DFT results

Au₅La₂Pd₅ [Pmmm] was studied in DFT (r2SCAN), where its interband ε2 (0.5 eV) equals 30, its interband ε2 (0.75 eV) equals 50, its interband ε2 (1 eV) equals 41, its interband ε2 (1.25 eV) equals 33, its interband ε2 (1.5 eV) equals 29 and its interband ε2 (2 eV) equals 22.

GeSi₂Sr₂ [C2/m] was studied in DFT (r2SCAN), where its absorption of a small sphere in water (400 to 700 nm) equals 15 μm²/μm³ and its absorption of a small sphere in water (700 to 1350 nm) equals 6.3 μm²/μm³.

PdSrTe₃Zr [P2₁/m] was studied in r²SCAN+rVV10, where its colour CIELAB (L*) equals 67, its colour CIELAB (a*) equals 4, its colour CIELAB (b*) equals -2 and its colour CIELAB (C*) equals 4.

Within DFT (r2SCAN), F₆InScZn [P312] is found to have a distance to the next valence band of 2.26 eV.

Within DFT (r2SCAN), SiTi₂Zn₅ [Pbam] is found to have a mean interband ε2 from 800 to 2500 nm of 30.

Within hybrid DFT (HSE06), CsPaS₃ [Pm-3m] is found to have a calculated least direct gap of 2.09 eV, a calculated band gap with spin-orbit coupling of 1.85 eV and a calculated least direct gap with spin-orbit coupling of 1.85 eV.

Within DFT (r2SCAN), O₇P₂Si [P-1] is found to have a calculated band gap of 6.83 eV.

Within DFT (r2SCAN), CaRuIrC2 [I-4m2] (remark: metallic, and in good metals electrons carry most of the heat) is found to have a bulk over shear modulus of 2.73, a longitudinal sound speed of 4.81 km/s, a transverse sound speed of 2.38 km/s, a mean sound speed of 2.68 km/s, a Debye temperature of 329 K and a minimum lattice thermal conductivity of 0.91 W/(m K).